According to DD-PBE0 on HSE06 geometries, Ga on Si's site in 3C-SiC [F-43m] (3C polytype, charge 0, spin 1/2, about C3v symmetry, nucleus: Si with 4 C at 1.87 to 1.89 Å, 4.9 Å from the atom with the most spin, mean of 3 alike) (remark: the isotropic part lacks core polarization) has a ²⁹Si isotropic hf coupling (Axx + Ayy + Azz)/3 of 3.17 MHz and a ²⁹Si anisotropic hyperfine parameter b (with A∥ = a + 2b) of -1.96 MHz.